DFT results

At the r2SCAN+rVV10 level, the reaction GeH4(g) + Cl* → H* + GeH3Cl(g) (exchange with a surface group; the two bonds swap partners) at a surface Si atom on Cl-terminated Si(001)-(2×1) under −3.0% biaxial strain (periodic surface cell, 2.22 nm²) shows a R(H-Si) in the transition-state geometry, new bond of 1.58 Å, a R(Ge-Cl) in the transition-state geometry, new bond of 2.56 Å, a transition-state interatomic distance of the H–Ge bond broken in the reaction of 1.89 Å, a transition-state interatomic distance of the Si–Cl bond broken in the reaction of 2.40 Å and a lower bound on the size of the imaginary frequency along the reaction coordinate at the TS of 300 cm⁻¹.